Simulation summary

With hybrid DFT (HSE06), we obtain for a-Al2O3/a-InGaZn4O7 interface with a nearby oxygen vacancy (1.3 Å from interface 2 in a-Al2O3, coordinated by 2 Al and 1 In) (remark: one site in one model; one charge is only metastable; includes a wider rearrangement of the stack; a lower structure may be missing; this method missed its lab check) a thermodynamic transition level ε(+2/0) relative to the valence band maximum of amorphous InGaZn4O7 of 3.39 eV, a trap level (+2/0) below EC of a-InGaZn4O7 of -0.92 eV, a thermodynamic transition level ε(+2/0) relative to the valence band maximum of amorphous Al2O3 of 3.42 eV and a trap level (+2/0) below EC of a-Al2O3 of 2.02 eV.